DFT results

crystal; system; functional; remark; reaction energy of formation from gaseous H2O and gaseous H2 [eV]
adsorbed O atom on O-precovered Ru(10-15), precoverage 5.9 × 10¹⁴ cm⁻²; 1.69 nm² cell; optB88-vdW//rev-vdW-DF2; "the same calculation in rev-vdW-DF2 missed its lab check on clean surfaces; the search may have missed a lower arrangement of the layer"; -0.06